crystal	symmetry	theory	formation energy from the elements [eV atom⁻¹]
Ba2GeO3	P21/m, no. 11	DFT (r2SCAN)	-2.4
MgBeH4	Pnma, no. 62	HSEsol	-0.2
Na2SnTeO6	P21/c	DFT (r2SCAN)	-1.6
tetragonal Na3SbS4	P-421c	r2SCANh	-1.0
Zr21S8	I4/m, no. 87	DFT (r2SCAN)	-1.0
Zr2Mn3Fe	Ama2, no. 40	DFT (r2SCAN)	-0.1
Ir3Cu5	P63/mmc, no. 194	DFT (r2SCAN)	0.1
ordered In0.5Ga1.5O3	C2/c, no. 15	DFT (r2SCAN)	-2.0